First-principles data

| Compound | Space group | Case | Method | Remark | Surface energy [J/m²] |
|---|---|---|---|---|---|
| Be2Ge2As3P | C2 | (30-1) surface | DFT-r2SCAN | - | 1.00 |
| TaIr2Zn | I4/mmm | (114) surface | DFT-r2SCAN | - | 2.63 |
| beta-silicon triboride (120) | - | - | DFT-r2SCAN | - | 2.15 |
| SrS3 | Aea2 | (031) surface | DFT-r2SCAN | may be polar | 0.48 |
| ThFe4Co (20-21) | P-6m2 | - | DFT-r2SCAN | - | 2.05 |
| Ni3(AsO4)2 (nickel arsenate) | Cmce | (131) surface plane | r2SCAN+U | - | 1.18 |
| TaCoSi (210) | Pnma | no spin | DFT-r2SCAN | - | 2.76 |
| TiB (titanium monoboride) | Pnma | (102) surface plane | DFT-r2SCAN | - | 2.99 |
| Ni3Si (trinickel silicide) | P6_3/mmc | (30-31) surface plane, no spin | DFT-r2SCAN | - | 2.23 |
| Mg6Ni (100) | P-1 | no spin | DFT-r2SCAN | - | 0.78 |
| Al2SiSe (102) | I-42d | - | r2SCAN+rVV10 | - | 0.95 |
| CoSeO4·5H2O (01-1) | P-1 | - | r2SCAN+rVV10 | - | 0.32 |
| ilmenite NiTiO3 | R-3 | (10-14) surface | DFT-r2SCAN | - | 1.10 |
| V6NiGa (210) | Pm-3 | - | DFT-r2SCAN | - | 2.48 |
| hexagonal Mg2Ni (0001) | P6_222 | no spin | DFT-r2SCAN | - | 1.19 |
| BeCdGe2P4 (100) | I-4 | - | DFT-r2SCAN | - | 0.74 |
| TiSnSb (010) | Fddd | - | DFT-r2SCAN | - | 0.97 |
| KBr | Pm-3m | (211) surface | DFT-r2SCAN | - | 0.20 |
| NdCo12B6 | R-3m | (12-32) surface | DFT-r2SCAN | - | 2.51 |
| LiCaN (101) | Pnma | - | DFT-r2SCAN | - | 0.96 |
| A15 Mo3Ge (111) | - | - | DFT-r2SCAN | - | 2.76 |
| Au7Tl2 (11-29) | R-3m | - | DFT-r2SCAN | perhaps lowered by a distortion | 0.63 |
| LiMgH3 (02-21) | R3c | - | DFT-r2SCAN | - | 0.69 |
| C4N4S3 (021) | Pbcn | - | r2SCAN+rVV10 | - | 0.18 |